NiCu3 [Pmmm] by DFT-r2SCAN -> elastic constant C11 278 GPa, elastic constant C12 165 GPa, elastic constant C13 97.2 GPa, elastic constant C22 220 GPa, elastic constant C23 159 GPa, elastic constant C33 281 GPa
Sc4RhPt2 [R-3m] by DFT-r2SCAN -> elastic constant C11 192 GPa, elastic constant C12 87.3 GPa, elastic constant C13 93.5 GPa, elastic constant C33 171 GPa, elastic constant C44 64.1 GPa, elastic constant C14 16.0 GPa